Computed values

At the r²SCAN+rVV10 level, HF/anatase-TiO₂(101) (coverage 7.8 nm⁻², clean starting surface) (1.16 nm² cell) (remark: a rebuilt layer, which a real surface needn't reach; from a provisional projection) shows a ⟨ICOHP⟩ of H–O bonds, added H bound to 1 O of -8.76 eV and a mean ICOBI per H–O bond, added H with 1 O neighbours of 0.69.
According to r²SCAN+rVV10, initially adsorbate-free monoclinic ZrO₂(1̄11) after uptake of 3.0 HF per nm² (1.33 nm² cell) (remark: a rebuilt layer, which a real surface needn't reach; from a provisional projection) has a ⟨ICOHP⟩ of H–O bonds, added H bound to 1 O of -9.14 eV and a mean ICOBI per H–O bond, added H with 1 O neighbours of 0.76.
At the r²SCAN+rVV10 level, HF-modified hydroxylated α-quartz SiO₂(0001), starting from 9.7 geminal silanols per nm² and adsorbing 0.7 HF per nm² (1.44 nm² cell) (remark: from a provisional projection) shows a ⟨ICOHP⟩ of H–O bonds, added H bound to 1 O of -9.14 eV and a mean ICOBI per H–O bond, added H with 1 O neighbours of 0.82.
According to r²SCAN+rVV10, fluorinated monoclinic HfO₂(001), with 7.6 bridging F per nm², after adsorbing 3.8 HF per nm² (1.05 nm² cell) (remark: from a provisional projection; the starting surface has a lower form) has a ⟨ICOHP⟩ of H–O bonds, added H bound to 1 O of -9.22 eV and a mean ICOBI per H–O bond, added H with 1 O neighbours of 0.75.
At the r²SCAN+rVV10 level, an otherwise bare amorphous InGaZnO₄ slab carrying 7.7 adsorbed HBr per nm² (1.16 nm² cell) (remark: a rebuilt layer, which a real surface needn't reach; from a provisional projection; one patch of a glass that a learned potential made) shows a ⟨ICOHP⟩ of H–O bonds, added H bound to 1 O of -9.14 eV and a mean ICOBI per H–O bond, added H with 1 O neighbours of 0.75.
According to r²SCAN+rVV10, an otherwise bare amorphous Al₂O₃ slab carrying 5.4 adsorbed HCl per nm² (1.11 nm² cell) (remark: a rebuilt layer, which a real surface needn't reach; from a provisional projection; one patch of a glass that a learned potential made) has a ⟨ICOHP⟩ of H–O bonds, added H bound to 1 O of -8.96 eV and a mean ICOBI per H–O bond, added H with 1 O neighbours of 0.75.
According to r²SCAN+rVV10, wurtzite ZnO(0001) hydroxylated with 5.6 bridging OH per nm², after adsorption of 5.5 HCl per nm² (1.08 nm² cell) (remark: a rebuilt layer, which a real surface needn't reach; from a provisional projection; the polar slab has an unscreened field) has a ⟨ICOHP⟩ of H–O bonds, added H bound to 1 O of -8.91 eV and a mean ICOBI per H–O bond, added H with 1 O neighbours of 0.72.
At the r²SCAN+rVV10 level, H-adsorbed bixbyite-phase In₂O₃(111) (surface density 13.5 H nm⁻², no preadsorbed species) (1.78 nm² cell) (remark: a rebuilt layer, which a real surface needn't reach; electrons probably enter the slab's conduction band, so it's sensitive to the cell and method; from a provisional projection) shows a ⟨ICOHP⟩ of H–O bonds, added H bound to 1 O of -9.40 eV and a mean ICOBI per H–O bond, added H with 1 O neighbours of 0.80.
According to r²SCAN+rVV10, HF adsorbed at 3.1 nm⁻² on hydroxylated bixbyite Y₂O₃(111) bearing 3.1 bridge-bonded OH per nm² (1.94 nm² cell) (remark: a rebuilt layer, which a real surface needn't reach; from a provisional projection) has a ⟨ICOHP⟩ of H–O bonds, added H bound to 1 O of -9.37 eV and a mean ICOBI per H–O bond, added H with 1 O neighbours of 0.81.
According to r²SCAN+rVV10, the hydroxylated MgO(111) surface (13.1 bridging OH per nm²) after adsorption of 2.2 HF per nm² (0.92 nm² cell) (remark: a rebuilt layer, which a real surface needn't reach; from a provisional projection) has a ⟨ICOHP⟩ of H–O bonds, added H bound to 1 O of -9.25 eV and a mean ICOBI per H–O bond, added H with 1 O neighbours of 0.80.
According to r²SCAN+rVV10, hydroxylated rutile SnO2(110), with 4.7 terminal OH and 4.7 bridging OH per nm², after adsorbing 4.7 HF per nm² (1.29 nm² cell) (remark: from a provisional projection; sensitive to the slab's thickness) has a ⟨ICOHP⟩ of H–O bonds, added H bound to 1 O of -9.23 eV and a mean ICOBI per H–O bond, added H with 1 O neighbours of 0.79.
At the r²SCAN+rVV10 level, a rearranged form of fluorinated β-Ga2O3(010), with terminal F and bridging F, after adsorbing 1.5 HF per nm² (1.37 nm² cell) (remark: a rebuilt layer, which a real surface needn't reach; from a provisional projection) shows a ⟨ICOHP⟩ of H–O bonds, added H bound to 1 O of -9.24 eV and a mean ICOBI per H–O bond, added H with 1 O neighbours of 0.72.